Calculated properties

GGA-PBEsol predicts that Ca substituting for Sr in antiperovskite Sr3SnO (Pm-3m) (1 in 24) has a substitution energy E_sub of -0.09 eV.
MACE-MPA-0 (machine-learned potential) gives the point defect Mo_In (11-fold site) in In3Pd2 (P-3m1) (1 in 18) a substitution energy E_sub of 2.68 eV.
DFT-LDA gives Bi substituting for Se (site 2 of 5) in Ti2Sn3Se10 (P-1) (1 in 20) (remark: doubtful: it includes the strain energy of another functional's geometry) a substitution energy E_sub of 0.79 eV.
MACE-MPA-0 (machine-learned potential) gives P substituting for Ge (next to 2 Ge and 2 Si) in Sn2SiGe3 (Pmm2) (1 in 12) a substitution energy E_sub of 0.14 eV.
r²SCAN+D3(BJ) predicts that the point defect Sb_S in β-gallium(II) sulfide (P63/mmc) (1 in 16) has a substitution energy E_sub of 3.00 eV.
SevenNet-l3i5 (machine-learned potential) gives the point defect Ca_Li in RuBa2LiO6 (R-3m) (1 in 4) a substitution energy E_sub of -2.68 eV.
HSE predicts that the point defect Te_Cl (site 2 of 2) in nickel chloride (P63mc) (1 in 16) (remark: doubtful: it includes the strain energy of another functional's geometry) has a substitution energy E_sub of 2.78 eV.
PET-OMAD-S (machine-learned potential) predicts that the point defect Al_Si (next to 8 Mo and 2 Si) in T1-pentamolybdenum trisilicide (1 in 18) has a substitution energy E_sub of 0.80 eV.
r²SCAN gives Ni substituting for Rh in NaRhSe2 (R-3m) (1 in 7) a substitution energy E_sub of 0.79 eV.
GGA-PBEsol gives Cl substituting for Se (next to 1 Ge, 3 Li and 2 Zr) in Li2GeZrSe4 (P2/m) (1 in 16) a substitution energy E_sub of -0.46 eV.
GGA-PBEsol gives the point defect Au_Si in CdCu2SiS4 (Pmn21) (1 in 4) a substitution energy E_sub of 3.35 eV.
optPBE-vdW gives the point defect Mo_As in Cu3AsS4 (P-43m) (1 in 4) a substitution energy E_sub of -1.46 eV.